Task: estimate the PBEsol+D3 result for C6H5I2N [P212121] (+2% biaxial strain in the (010) plane).
Answer: hole mass (harmonic mean over directions) 3.940 m_e